| Crystal | Symmetry | System | Method | Remark | Lowest optical phonon at the zone centre (negative if imaginary) [cm⁻¹] |
|---|---|---|---|---|---|
| Ga2AlSbAs2 | P3m1 | -1% uniaxial strain along [11-20] | PET-OMat-S+D3(BJ) (machine-learned potential) | - | 45.62 |
| rock-salt InSb | Fm-3m | +0.5% biaxial strain in the (001) plane | SevenNet-l3i5 (machine-learned potential) | - | 26.51 |
| InGaAl2O6 | Cm | -1% biaxial strain in the (010) plane | SevenNet-0 (machine-learned potential) | - | 92.40 |
| WMoSe4 | P-6m2 | +2% biaxial strain in the (0001) plane, other dimensions held | GFN1-xTB (tight binding) | doubtful: it relaxed to a cell whose proportions differ from the given one's by over 8% | 16.73 |